crystal  space group  system  theory  work function [eV]
trigonal Sc3Ru4Zn5  P-3m1  (01-13) slab  r2SCAN  3.86
tetragonal ZnSn2Sb2  I41/amd  (215) slab  r²SCAN+rVV10  4.60
Ti2Cr2AlC3  P63/mmc  (10-12) surface  PBEsol  4.14
cubic Co3CuN  Pm-3m  (111) slab  r2SCAN  5.29
tetragonal Fe2Ir4ZnAl  P4/mmm  (112) slab  r2SCAN  5.00
orthorhombic NiB  Cmcm  (111) slab, spin-restricted  r2SCAN  5.28
Sc6Hf2H15  Imm2  (010) surface  r2SCAN  2.51
orthorhombic Mn2NiSb  Pmn21  (100) slab  r2SCAN  4.17
tetragonal Mn2Ir2Al  I4/mmm  (110) slab  r2SCAN  4.73
orthorhombic Ti2NiB3  Pmmm  (111) slab, spin-restricted  r2SCAN  4.39
tetragonal BaFeCoAs2  I-4m2  (001) slab  r2SCAN  1.66
LaMnCoSi2  P4/nmm  (103) surface  r2SCAN  3.72
orthorhombic Mn2RhPt  Pmmm  (012) slab  r2SCAN  4.70
Cd2SnAs2  P-3m1  (0001) surface  r²SCAN+rVV10  3.91
tetragonal Fe5AlB2  I4/mcm  (114) slab  r2SCAN  4.32
rhombohedral Y2Fe3Ru  R-3m  (01-15) slab  r2SCAN  3.41